Formula	System	Method	Remark	Core-level C 1s binding-energy shift (relative to C bonded to 2 H and 2 C in gaseous butanal, a mean over 2 such atoms) [eV]	Initial-state part of the C 1s shift (relative to C bonded to 2 H and 2 C in gaseous butanal, a mean over 2 such atoms) [eV]	Final-state (screening) part of the C 1s shift (relative to C bonded to 2 H and 2 C in gaseous butanal, a mean over 2 such atoms) [eV]
SiO2 (amorphous, dried, strained and exposed Si, free OH: 1.4/nm²)	C atom (bonded to 2 H and 2 C; one of 2 alike) of intact adsorbed butanal, coverage 0.69 per nm²	r2SCAN ΔSCF on r2SCAN+rVV10 geometries	not checked against measurements; one small patch, and a learned potential made the glass; the surface is metastable, as it has a lower form; at best metastable, as a reacted form is lower	0.90	1.72	-0.82